Simulation summary

Task: estimate the r²SCAN+rVV10 result for the reaction EtSH → C2H5S* + H* (EtSH = ethanethiol) on bare (0001) face of ruthenium (1.01 nm² supercell).
Answer: Bader charge of the reacting Ru atom at the transition state -0.03 e, Bader charge of the reacting S atom at the transition state -0.15 e and Bader charge of the reacting H atom at the transition state -0.03 e